Computed values

crystal; space group; system; functional; remark; result
monoclinic HfO2; P2_1/c, #14; H interstitial adjacent to a La-for-Hf substitution (H_{i}–La_{Hf}), net spin 1 μB at charge -1 and 0 μB at charge -2, in a metastable form at charge -1; HISS + one-dimensional multiphonon theory with HSE06 coupling; "one charge is never the lowest (negative U); depends on where the coupling is taken; such values missed their lab check badly, and real capture can be far faster"; direct multiphonon electron capture cross-section at 300 K, charge state -1 1.3e-19 cm²
diamond cubic Si; -; substitutional Be dopant (Be_{Si}), net spin 1 μB at charge -1 and 0 μB at charge -2; HSE06 + one-dimensional multiphonon theory; "other routes probably dominate; such values missed their lab check badly, and real capture can be far faster"; "direct multiphonon electron capture cross-section at 300 K, charge state -1 6.9e-22 cm²; direct multiphonon electron capture cross-section at 150 K, charge state -1 8e-24 cm²; direct multiphonon electron capture cross-section at 450 K, charge state -1 1.1e-20 cm²; electron trapping coefficient at 300 K via direct multiphonon emission, trap charge state -1 prior to capture 1.4e-14 cm³/s; activation energy of the electron capture cross-section near 300 K, charge state -1 0.18 eV"
4H-CSi; P6_3mc, #186; Be-for-C substitution (Be_{C}), on the quasi-cubic site of C, net spin 2 μB at charge 0 and 1 μB at charge -1; r2SCAN + one-dimensional multiphonon theory with HSE06 coupling; "the same atoms are lower as another defect; the spin is unsure; from an extrapolated curve; other routes probably dominate; such values missed their lab check badly, and real capture can be far faster"; "direct multiphonon electron capture cross-section at 300 K, charge state 0 1.4e-19 cm²; σ_p(T = 300 K) for direct multiphonon capture of a hole at a defect of charge -1 2.2e-17 cm²"
wurtzite GaN; P6_3mc, #186; Li-for-Ga substitution (Li_{Ga}), net spin 1 μB at charge -1 and 0 μB at charge -2; r2SCAN + one-dimensional multiphonon theory with HSE06 coupling; such values missed their lab check badly, and real capture can be far faster; direct multiphonon electron capture cross-section at 300 K, charge state -1 1.9e-22 cm²
β-Ga2O3; -; Ag-for-Ga substitution (Ag_{Ga}), on the Ga site with 6 O neighbours at a mean 2.00 Å, net spin 2 μB at charge 0 and 1 μB at charge -1; DD-r2SCAN + one-dimensional multiphonon theory with HSE06 coupling; "from an extrapolated curve; depends on where the coupling is taken; such values missed their lab check badly, and real capture can be far faster"; direct multiphonon electron capture cross-section at 300 K, charge state 0 2e-21 cm²
β-N4Si3; P6_3/m, #176; vanadium-for-Si substitution, net spin 1 μB at charge 0 and 2 μB at charge -1; r2SCAN + one-dimensional multiphonon theory with HSE06 coupling; "from an extrapolated curve; other routes probably dominate; depends on where the coupling is taken; such values missed their lab check badly, and real capture can be far faster"; σ_p(T = 300 K) for direct multiphonon capture of a hole at a defect of charge -1 1.6e-20 cm²
GaInO4Zn; P2/m, #10; N-for-O substitution (N_{O}), with its cations ordered, on the O site with 2 Ga + 2 Zn neighbours at a mean 2.03 Å, net spin 1 μB at charge 0 and 0 μB at charge -1; HSE06 + one-dimensional multiphonon theory; such values missed their lab check badly, and real capture can be far faster; "direct multiphonon electron capture cross-section at 300 K, charge state 0 9.2e-16 cm²; direct multiphonon electron capture cross-section at 150 K, charge state 0 1.2e-15 cm²; direct multiphonon electron capture cross-section at 450 K, charge state 0 7.5e-16 cm²; electron trapping coefficient at 300 K via direct multiphonon emission, trap charge state 0 prior to capture 2.1e-08 cm³/s; activation energy of the electron capture cross-section near 300 K, charge state 0 -0.01 eV"
alpha-quartz SiO2; P3221; B on Si's site next to a vacancy of O, net spin 1 μB at charge 0 and 0 μB at charge -1; HSE06 + one-dimensional multiphonon theory; "the pair isn't bound at some charges; one vibration describes it poorly; near or past the s-wave limit, so it only shows fast capture; depends on where the coupling is taken; such values missed their lab check badly, and real capture can be far faster"; "direct multiphonon electron capture cross-section at 300 K, charge state 0 1.7e-14 cm²; direct multiphonon electron capture cross-section at 150 K, charge state 0 1.7e-14 cm²; direct multiphonon electron capture cross-section at 450 K, charge state 0 2e-14 cm²; electron trapping coefficient at 300 K via direct multiphonon emission, trap charge state 0 prior to capture 2.8e-07 cm³/s; activation energy of the electron capture cross-section near 300 K, charge state 0 0.01 eV"
corundum (Al2O3); -; P-for-Al substitution (P_{Al}), net spin 0 μB at charge +2 and 1 μB at charge +1; HSE06 + one-dimensional multiphonon theory; "one charge is never the lowest (negative U); from an extrapolated curve; near or past the s-wave limit, so it only shows fast capture; such values missed their lab check badly, and real capture can be far faster"; "direct multiphonon electron capture cross-section at 300 K, charge state +2 1.8e-12 cm²; direct multiphonon electron capture cross-section at 150 K, charge state +2 3.9e-12 cm²; direct multiphonon electron capture cross-section at 450 K, charge state +2 1.1e-12 cm²; electron trapping coefficient at 300 K via direct multiphonon emission, trap charge state +2 prior to capture 3.5e-05 cm³/s; activation energy of the electron capture cross-section near 300 K, charge state +2 -0.03 eV"